Compound; Space group; System; Functional; Result
TiW3; Immm; on the lattice of TiCr3; DFT-r2SCAN; "electronic DOS in a window of about ±0.2 eV centered on the Fermi energy 0.470 states/eV per atom; average electron speed at the Fermi level 7.221 10⁵ m/s"
Nb₅V₃Au₄; P1; -; DFT-PBEsol; compression modulus 187 GPa
K2Mg3SnP4; C222; -; DFT-HSE06; calculated minimum direct band gap 2.158 eV
CuPdIn; C2/m; -; DFT-HSE06; ΔHf -0.4 eV per atom
V3Pd; Pm-3n; on the lattice of V3Ni; DFT-PBEsol; electronic DOS in a window of about ±0.2 eV centered on the Fermi energy 1.505 states/eV per atom
BaCaGa; P4/nmm; -; DFT-HSE06; "electronic DOS in a window of about ±0.2 eV centered on the Fermi energy 0.529 states/eV per atom; shear modulus (VRH average) 11.01 GPa; Hill-averaged Young's modulus 27.88 GPa; C11 37.73 GPa; C12 12.21 GPa; C13 12.27 GPa"
NbVN₂; Pmm2; 3 + 3 superlattice; DFT-r2SCAN; atomic volume 10 Å3/atom
AlBPSb; P3m1; -1% biaxial strain in the (0001) plane; r2SCAN+D3(BJ); "energy difference ΔE with respect to the unstrained lattice 3.089 meV per atom; mean in-plane stress (negative in compression) -2.433 GPa"